First-principles data

crystal	symmetry	system	theory	remark	result
4H-SiC	-	Ga_Si–Mg_Si pair, 4H polytype, charge -1, spin 1, on the hexagonal site of Si and the quasi-cubic site of Si, about C1 symmetry, nucleus: C with 2 Si at 1.81 to 1.82 Å, 1 Ga at 1.98 Å and 1 Mg at 2.11 Å, with the most spin	DD-PBE0 on HSE06 geometries	the ground state is unsure	carbon-13 contact hyperfine coupling 19.3 MHz; dipolar part of the ¹³C hyperfine interaction, (A∥ − A_iso)/2 24.7 MHz; local spin population from Voronoi analysis 0.531 electrons
C	Fd-3m	Na_C, charge -1, spin 1, about C2v symmetry, nucleus: C with 3 C at 1.47 to 1.48 Å and 1 Na at 1.87 Å, with the most spin, mean of 2 alike	r2SCAN on HSE06 geometries	in a test radical the isotropic part was over 25% off the all-electron value	carbon-13 contact hyperfine coupling 64.0 MHz; dipolar part of the ¹³C hyperfine interaction, (A∥ − A_iso)/2 37.7 MHz